First-principles data

With DFT (PBE), we obtain for Cd4SeS3 [Pm-3m] a K_0 of 70 GPa.

With PET-OMat-S (machine-learned potential), we obtain for MgZn4SeTe4(100) [Imm2] (thickness t = 4.4 Å) a surface formation energy of 0.2 J m⁻².

With DFT (PBEsol), we obtain for SnGeSi4 [Cm] a calculated bandgap of 0.0 eV.

With MACE-MPA-0 (machine-learned potential), we obtain for the neutral V_Ni defect (site 2 of 2) in trinickel silicide (Ni3Si) [P4/mmm] (in-plane strain: +2% biaxial, plane: (001), cell size: 32 atoms, μ_Si at the Si-rich limit) an energy of formation of 0.7 eV.